First-principles data

Formula; Symmetry; System; Method; Remark; Result; experimental value
CdMnTe₂; P312, No. 149; -; SevenNet-l3i5 (machine-learned potential); not the ground state; K0 46 GPa; Cd0.5Mn0.5Te (alloy, zincblende, F-43m): bulk modulus 40 GPa (ultrasonic)
Ga₃Te₂Se; -; Sb-on-Te substitution (SbTe) (site 4 of 4) in a sheet, 1 in 12; DFT (LDA); -; work function Φ 5.17 eV; -
Mg₂SnO₄; Pbam, No. 55; (100)-oriented surface, 13.0 Å film; PBE+D3; -; electron affinity χ 4.83 eV; -
TaIrS4; Pmn21; sheet, 1 layer; PBE0@PBE; -; computed minimum direct band gap 1.972 eV; -
Pt₂Ga₃; P3̄m1, No. 164; (0001)-oriented surface, 10.5 Å film; DFT (r2SCAN); -; γ_surf 1.20 J m⁻²; -
K₂TaNbO₆; Pm, No. 6; neutral vacant O site (VO) (site 5 of 5), 30-atom cell; DFT (r2SCAN); doubtful; "net magnetic moment of the simulation cell (spin only) 0.166 μ_B; maximum local spin moment 0.035 μ_B"; -
BiCu; P6₃/mmc, No. 194; neutral Bi antisite on the Cu site (BiCu), 32-atom cell; DFT (r2SCAN); -; "average outward relaxation of the first-neighbor shell around the defect 0.233 Å; largest host-atom relaxation distance 0.267 Å"; -
Sc₂InN₃; C2/m, No. 12; -; DFT (PBEsol); -; computed minimum direct band gap 0.920 eV; -
zinc-blende HgTe; -; (110)-oriented surface, 9.4 Å film; DFT (PBE); -; "average nearest-neighbor distance 2.807 Å; film thickness measured between the outermost atomic centers 7.560 Å; minimum nearest-neighbour distance 2.801 Å"; -
InGaSe₃; R3c, No. 161; -; DFT (r2SCAN); -; DOS near EF (about ±0.4 eV) 0.026 states/eV per atom; -
KAu₄Sn₂; I4/mcm, No. 140; -; PBE+D3(BJ); -; computed band-gap energy 0.00 eV; -
CoNiSi₄; P4/mmm, No. 123; (101)-oriented surface, 9.2 Å film; DFT (PBEsol); -; γ_surf 1.51 J m⁻²; -